compound, space group, functional, root-mean-square displacement of Ga along one axis at 298 K by HSE06 [Å], mean frequency of Ga's vibrations by HSE06 [cm⁻¹]
Gd3GaO6, Cmc21, "harmonic phonons in HSE06 (as a correction to r2SCAN's, with PBEsol's Born charges)", 0.067, 253